Computed values

reaction Sc(CH3NCH2)* → Sc* + CH3NCH2* on Sc/Si-terminated ScSi(010) (axes c < a < b) by rev-vdW-DF2 -> Sc-C distance in the transition state (breaking bond) 3.11 Å, magnitude of the transition state's imaginary frequency (rigid slab) 146 cm-1, net Bader charge on the adsorbate in the transition state -0.73 e, zero-point correction to the forward barrier -0.07 eV